the reaction Cu(hfac)(vtms)* → Cu(hfac)* + vtms* on Al-terminated θ-CuAl2(001) precovered with 15.9 Al per nm² (1.83 nm² cell, hfac: hexafluoroacetylacetonate, vtms: vinyltrimethylsilane, SiC5H12) was studied in r2SCAN+rVV10//rev-vdW-DF2 (remark: the same calculation in rev-vdW-DF2 missed its lab check on clean surfaces' barriers; the surface itself rearranges; only an estimate, as no saddle converged; further bonds break past the saddle), where its transition-state energy relative to the gas-phase reactant equals -2.84 eV.
breakdown of RhCl(PF3)2* into RhCl(PF3)* and PF3* on an Rh(111) surface carrying a preadsorbed Cl layer of 6.4 atoms per nm² (1.57 nm² of surface per periodic cell) was studied in r2SCAN+rVV10//rev-vdW-DF2 (remark: the same calculation in rev-vdW-DF2 missed its lab check on clean surfaces' barriers; the saddle has no imaginary mode on a rigid slab; any barrier to entering the layer is left out; the saddle is mainly another motion than the bond's breaking; the slab's lower magnetic state isn't used), where its transition-state energy relative to the gas-phase reactant equals -0.70 eV.
the reaction Ir(EtCp)(cod)* → Ir(cyclo[CCH2CH2CHCHCH2CH2CH])(EtCp)* + H* on Ir(111) precovered with 5.0 O per nm² (1.61 nm² cell, cod: 1,5-cyclooctadiene) was studied in r2SCAN+rVV10//rev-vdW-DF2 (remark: the same calculation in rev-vdW-DF2 missed its lab check on clean surfaces' barriers; the barrier may be too high, as the path starts above the reactants' lowest state; any barrier to entering the layer is left out), where its transition-state energy relative to the gas-phase reactant equals -1.03 eV.
the reaction Ru(EtCp)(dmpd)* → Ru(cyclo[C(CHCH3)CHCHCHCH])(dmpd)* + H* on Ru(0001) precovered with 3.8 NH per nm² (1.59 nm² cell, dmpd: 2,4-dimethylpentadienyl) was studied in r2SCAN+rVV10//rev-vdW-DF2 (remark: the same calculation in rev-vdW-DF2 missed its lab check on clean surfaces' barriers; any barrier to entering the layer is left out), where its transition-state energy relative to the gas-phase reactant equals -0.65 eV.
Within r2SCAN+rVV10//rev-vdW-DF2, the elementary step Zn(C2H5)Cl* + * → ZnCl* + C2H5* on Mo(110) (remark: the same calculation in rev-vdW-DF2 missed its lab check; only an estimate, as no saddle converged; a reactant or product has no intact minimum) is found to have a transition-state energy relative to the gas-phase reactant of -0.47 eV.
Within r2SCAN+rVV10//rev-vdW-DF2, the reaction N2* → 2 N* on Si-terminated hexagonal MoSi2(10-11) (remark: the same calculation in rev-vdW-DF2 missed its lab check) is found to have a transition-state energy relative to the gas-phase reactant of 0.53 eV.
the surface step cyclo[CH2CH2CH2CH2CH2]* → cyclo[CH2CH2CH2CH2CH]* + H* on the Si-terminated C54-TiSi2(111) surface was studied in RPBE//rev-vdW-DF2, where its transition-state energy relative to the gas-phase reactant equals 1.97 eV.